r2SCAN+U and HSE06 gives MnSiON (Pca21) a highest polar longitudinal frequency of 1068 cm-1.
r2SCAN predicts that AuCd-type MoPt (at T = 300 K) (remark: metallic, and in good metals electrons carry most of the heat; the lattice part leaves out scattering by electrons, so may be too high) has an electronic thermal conductivity by Wiedemann Franz at 300 K of 41 W/(m K), a lattice thermal conductivity (a) of 11 W/(m K), a lattice thermal conductivity (b) of 28 W/(m K) and a lattice thermal conductivity (c) of 8.5 W/(m K).
r2SCAN+U predicts that MgMnO(PO4) (Cc) has an isochoric specific heat at 298 K of 0.705 J/(g K).
r2SCAN+rVV10 predicts that AcBrClF (R3m) (at 600 K) has a median free path (heat carriers) of 8.6 nm, a median speed (heat carriers) of 2.2 km/s and a median lifetime (heat carriers) of 3.1 ps.
r2SCAN gives HoAl2 (Fd-3m) a phonon energy below which half of the resistivity at 77 K lies of 14 meV.
r2SCAN and r2SCAN+rVV10 predicts that MgHgSn2P4 (I-4) (remark: signs depend on the cell's orientation) has an electrons' part of the Pockels coefficient (r63) of -3.94 pm/V, an electrons' part of the Pockels coefficient (r41) of -3.94 pm/V, an electrons' part of the Pockels coefficient (r51) of 0.03 pm/V and an electrons' part of the Pockels coefficient (r13) of 0.03 pm/V.
r2SCAN gives SrGaAlS4 (P4/nbm) an energy above hull of 21 meV/atom, a cohesive energy of 4.38 eV/atom and a density of 3.11 g/cm³.
HSE06 + spin-orbit coupling predicts that TaCoSi (Pnma) has a undoped Seebeck coefficient (c, 300 K) of 10 μV/K, a undoped Seebeck coefficient (c, 600 K) of 10 μV/K and a undoped Seebeck coefficient (c, 900 K) of 8 μV/K.
r2SCAN predicts that Cu2FeInSe4 (I-42m) (at 300 K) has a frequency below which heat is carried (50%) of 26 cm-1 and a frequency below which heat is carried (90%) of 69 cm-1.
HSE06 + spin-orbit coupling predicts that negative charge carriers (e⁻) in wurtzite MgTe (P63mc) has a highest power factor over relaxation time (300 K) of 12 ×10¹⁰ W/(m K² s), a highest power factor over relaxation time (600 K) of 41 ×10¹⁰ W/(m K² s) and a highest power factor over relaxation time (900 K) of 85 ×10¹⁰ W/(m K² s).
r2SCAN gives Co2MnAl (Fm-3m) a highest mode slope of 3.0 cm-1/GPa, a highest mode Gruneisen parameter of 1.62, a least Gruneisen parameter of modes from 50 cm-1 of 1.62 and a bulk modulus of 195 GPa.
r2SCAN + spin-orbit coupling predicts that electrons in Sn5O6 (P21/c) has a Seebeck coefficient at 900 K (doping 1e+18 per cm³) of -659 μV/K, a Seebeck coefficient at 900 K (doping 1e+19 per cm³) of -461 μV/K, a Seebeck coefficient at 900 K (doping 1e+20 per cm³) of -267 μV/K and a Seebeck coefficient at 900 K (doping 1e+21 per cm³) of -100 μV/K.
HSE06 + spin-orbit coupling predicts that Pt2TeSe3 (C2/m) has a undoped Seebeck coefficient (best conducting, 300 K) of -432 μV/K, a undoped Seebeck coefficient (best conducting, 600 K) of -222 μV/K, a undoped Seebeck coefficient (best conducting, 900 K) of -154 μV/K, a undoped Seebeck coefficient (second, 300 K) of -187 μV/K, a undoped Seebeck coefficient (second, 600 K) of -127 μV/K and a undoped Seebeck coefficient (second, 900 K) of -120 μV/K.
HSE06 + spin-orbit coupling predicts that negative charge carriers (e⁻) in Zn2TeSe (P-4m2) has a highest power factor over relaxation time (300 K) of 1.5 ×10¹⁰ W/(m K² s), a highest power factor over relaxation time (600 K) of 4.3 ×10¹⁰ W/(m K² s) and a highest power factor over relaxation time (900 K) of 11 ×10¹⁰ W/(m K² s).
r2SCAN + spin-orbit coupling gives holes in Sb2TeSe2 (R-3m) (remark: The undoped crystal's own electrons and holes change the coefficient by 10 μV/K or more up to 10¹⁹ per cm³ at 600 K and up to 10¹⁹ at 900 K, and the second set's often at heavier doping and lower temperature too. Those values hang on the gap, and on giving electrons and holes the same relaxation time. r2SCAN usually makes a gap too narrow. HSE06 gives these bands a gap of 0.50 eV) a Seebeck coefficient at 300 K (doping 1e+18 per cm³) of 450 μV/K, a Seebeck coefficient at 300 K (doping 1e+19 per cm³) of 289 μV/K, a Seebeck coefficient at 300 K (doping 1e+20 per cm³) of 172 μV/K and a Seebeck coefficient at 300 K (doping 1e+21 per cm³) of 40 μV/K.
r2SCAN+rVV10 gives Mg2Cd2TeSe3 (C2) (at 300 K) a lattice thermal conductivity of 4.4 W/(m K), an isotopically pure lattice thermal conductivity of 4.5 W/(m K), a lattice thermal conductivity in 100 nm grains of 2.2 W/(m K), a lattice thermal diffusivity of 3.2 mm²/s, an isochoric heat capacity of 1.36 MJ/(m³ K) and a heat capacity weighted anharmonic linewidth percent of frequency of 1.4.